With ωB97M-V/SMD//B3LYP-D4, we obtain for H3PO4-mediated water attack that cleaves the Si–O bond of Si(OSiH3)2(CH3)-OSiH3 (a molecular model of a low-κ organosilicate) in aqueous solution (plus 3 explicit H2O, etchant conc. 1 M, proceeding associatively) (remark: this method missed its lab check) a ΔG‡ at 25 °C (maximum rise in G from the reactants or any prior minimum) of 105.6 kJ/mol, a log10 of the Eyring rate constant per bond (s⁻¹) at 25 °C and 1 M etchant of -5.7 and a decimal logarithm of the second-order Eyring rate coefficient per bond in dm³ mol⁻¹ s⁻¹ at 25 °C and infinite dilution of -5.7.
Calculations on the reaction in water of the OH⁻ anion with the silicon nitride model compound Si(NHSiH3)F2-NHSiH3 to break the Si–N bond (1 M etchant, 3 more waters treated explicitly, associative channel, distinct from the lowest-lying path found) with LC-ωPBE-D3(BJ)/SMD//B3LYP-D4 (remark: this method missed its lab check; ωB97M-V's Si-N barriers are far below those from measured etch rates) yield a ΔG‡ at 25 °C (maximum rise in G from the reactants or any prior minimum) of 54.8 kJ/mol.
With ωB97M-V/C-PCM//B3LYP-D4, we obtain for the Si–Ge bond oxidation reaction between Si(GeH3)(OH)2-GeH3 (cluster representation of SiGe) and the aqueous H2O2/HF system (3 further explicit waters, etchant at 1 mol/L, its parts already together, an alternative to the lowest path found, multistep oxidation) (remark: this method missed its lab check; ωB97M-V's barriers for Ge and SiGe are far above those from measured etch rates) a ΔG‡ at 25 °C (maximum rise in G from the reactants or any prior minimum) of 85.7 kJ/mol.
Calculations on Si–Ge bond cleavage in SiH2(GeH3)-GeH3 (SiGe cluster model) by OH⁻ and N(CH3)4⁺ in aqueous solution (microsolvated by 3 additional H2O, c(preassociated etchant) = 1 mol/L, associative path) with ωB97M-V/SMD//B3LYP-D4 (remark: this method missed its lab check; a structure keeps a stray imaginary mode; the vibrations don't confirm a saddle; ωB97M-V's barriers for Ge and SiGe are far above those from measured etch rates) yield a ΔG‡ at 25 °C (maximum rise in G from the reactants or any prior minimum) of 46.9 kJ/mol and a decadic logarithm of the Eyring–Polanyi rate per bond in s⁻¹ at 25 °C with the pre-formed etchant complex at 1 mol dm⁻³ of 4.6.
Calculations on the cleavage of the Zr–O bond by H3PO4 in water for the ZrF3-OZr(OH)3 cluster model of ZrO2 (alternative path (not the lowest found) with the incoming ligand adding to the metal first, 3 extra explicit waters, 1 M etchant) with PBE0-D3(BJ)/SMD//B3LYP-D4 (remark: this method missed its lab check; the metal has fewer neighbors than in many solids, so may react far more easily than its film; the metal may hold too few waters; ωB97M-V's barriers on metals are below measured ones; forms with a further bridge, which can be much lower, were left out) yield a ΔG‡ at 25 °C (maximum rise in G from the reactants or any prior minimum) of 59.4 kJ/mol.
Calculations on the aqueous cleavage of the Ga-As bond of GaCl2(H2O)-AsH2 (a cluster model of GaAs) by HF (3 further explicit waters, etchant at 1 mol/L, a path on which the metal first binds the new group) with ωB97M-V/C-PCM//B3LYP-D4 (remark: this method missed its lab check; the metal has fewer neighbors than in many solids, so may react far more easily than its film; the metal may hold too few waters; ωB97M-V's barriers on metals are below measured ones) yield a ΔG‡ at 25 °C (maximum rise in G from the reactants or any prior minimum) of 59.3 kJ/mol and a log10 of the Eyring rate constant per bond (s⁻¹) at 25 °C and 1 M etchant of 2.4.
Calculations on the cleavage of the Ga–P bond by HF in water for the Ga(OH)2(H2O)-PH2 cluster model of GaP (microsolvated by 4 extra waters, 1 mol/L etchant, metal binds the entering ligand first) with r2SCAN-D4/SMD//B3LYP-D4 (remark: this method missed its lab check; the metal has fewer neighbors than in many solids, so may react far more easily than its film; the metal may hold too few waters; ωB97M-V's barriers on metals are below measured ones) yield a Δ‡G at 25 °C (greatest increase from the reactants or any preceding local minimum, counting those off the path) of 63.3 kJ/mol and a log10 of the Eyring rate constant per bond (s⁻¹) at 25 °C and 1 M etchant of 1.7.
Calculations on the cleavage of the Si–O bond by HF in water for the Si(OSiH3)(OH)2-OSiH3 cluster model of SiO2 (1 further explicit water, etchant at 1 mol/L, associative path) with r2SCAN-D4/SMD//B3LYP-D4 (remark: this method missed its lab check) yield a ΔG‡ at 25 °C (maximum rise in G from the reactants or any prior minimum) of 70.0 kJ/mol and a log10 of the Eyring rate constant per bond (s⁻¹) at 25 °C and 1 M etchant of 0.5.
With r2SCAN-D4/SMD//B3LYP-D4, we obtain for the aqueous cleavage of the Si-Si bond of Si(OH)-Si under the dimer of a nine-atom cage cut from Si(100) and capped with H (a cluster model of silicon) by water (direct pathway with no adduct intermediate, in pure water, 3 extra water molecules treated explicitly) (remark: this method missed its lab check) a ΔG‡ at 25 °C (maximum rise in G from the reactants or any prior minimum) of 87.9 kJ/mol and a common logarithm of the transition-state theory (TST) rate per bond per second in pure water at 25 °C of -2.6.
With DLPNO-CCSD(T)/CBS//B3LYP-D4 plus ωB97M-V/SMD solvation, we obtain for the reaction in water of the OH⁻ anion with the silicon nitride model compound Si(NH2)3-NHSiH3 to break the Si–N bond (1 M etchant, 3 more waters treated explicitly, associative channel, distinct from the lowest-lying path found) (remark: this method missed its lab check; ωB97M-V's Si-N barriers are far below those from measured etch rates) a ΔG‡ at 25 °C (maximum rise in G from the reactants or any prior minimum) of 74.6 kJ/mol.
With r2SCAN-D4/SMD//B3LYP-D4, we obtain for Si–Ge bond oxidation by peracetic acid in water (SiH(GeH3)F–GeH3 cluster model of SiGe) (stepwise oxidative pathway, 1 M etchant, 3 added explicit waters) (remark: this method missed its lab check; ωB97M-V's barriers for Ge and SiGe are far above those from measured etch rates) a ΔG‡ at 25 °C (maximum rise in G from the reactants or any prior minimum) of 30.8 kJ/mol and a log10 of the Eyring rate constant per bond (s⁻¹) at 25 °C and 1 M etchant of 7.4.
With ωB97M-V/C-PCM//B3LYP-D4, we obtain for Ge–Si bond cleavage in GeH2(SiH3)-SiH3 (SiGe cluster model) by OH⁻ and N(CH3)4⁺ in aqueous solution (explicit solvation by 3 extra waters, 1 molar etchant in preassociated form, direct channel, not via an adduct) (remark: this method missed its lab check; ωB97M-V's barriers for Ge and SiGe are far above those from measured etch rates) a ΔG‡ at 25 °C (maximum rise in G from the reactants or any prior minimum) of 107.3 kJ/mol and a decadic logarithm of the Eyring–Polanyi rate per bond in s⁻¹ at 25 °C with the pre-formed etchant complex at 1 mol dm⁻³ of -6.0.
Calculations on the cleavage of the Ga–As bond by HCl in water for the GaCl2(H2O)-AsH2 cluster model of GaAs (3 more waters included explicitly, 1 mol dm⁻³ etchant with its components already associated, metal first takes up the new ligand) with LC-ωPBE-D3(BJ)/SMD//B3LYP-D4 (remark: this method missed its lab check; the metal has fewer neighbors than in many solids, so may react far more easily than its film; the metal may hold too few waters; ωB97M-V's barriers on metals are below measured ones) yield a ΔG‡ at 25 °C (maximum rise in G from the reactants or any prior minimum) of 46.4 kJ/mol and a decadic logarithm of the Eyring–Polanyi rate per bond in s⁻¹ at 25 °C with the pre-formed etchant complex at 1 mol dm⁻³ of 4.7.
Calculations on the Si-N hydrolysis step in acidic wet etching of SiBN (modeled by the Si(NH2)3-NHBH2 cluster) with aqueous H3O⁺ (1 M etchant, 3 more waters treated explicitly, associative channel, distinct from the lowest-lying path found) with ωB97M-V/SMD//B3LYP-D4 (remark: this method missed its lab check; ωB97M-V's Si-N barriers are far below those from measured etch rates) yield a ΔG‡ at 25 °C (maximum rise in G from the reactants or any prior minimum) of 130.5 kJ/mol.
With ωB97M-V/SMD//B3LYP-D4, we obtain for bond-breaking attack by water, assisted by H2NCH2CH2NH2, on the Si–C bond of the low-k SiOCH model cluster Si(OH)3–CH3 in the aqueous phase (plus 3 explicit H2O, etchant conc. 1 M, proceeding associatively) (remark: this method missed its lab check) a ΔG‡ at 25 °C (maximum rise in G from the reactants or any prior minimum) of 153.5 kJ/mol, a log10 of the Eyring rate constant per bond (s⁻¹) at 25 °C and 1 M etchant of -14.1 and a decimal logarithm of the second-order Eyring rate coefficient per bond in dm³ mol⁻¹ s⁻¹ at 25 °C and infinite dilution of -14.1.
Calculations on the aqueous cleavage of the Si-Si bond of Si(SiH3)2(OH)-SiH3 (a cluster model of silicon) by HF2⁻ (4 further explicit waters, etchant at 1 mol/L, associative path) with r2SCAN-D4/SMD//B3LYP-D4 (remark: this method missed its lab check) yield a ΔG‡ at 25 °C (maximum rise in G from the reactants or any prior minimum) of 72.0 kJ/mol and a log10 of the Eyring rate constant per bond (s⁻¹) at 25 °C and 1 M etchant of 0.2.